Calculations on W_Ru in Ba₃ZrRu₂O₉ in P6₃/mmc (1 in every 4 substituted) with revTPSS yield a density of states within about 0.4 eV of the Fermi level of 0.345 states/eV per atom.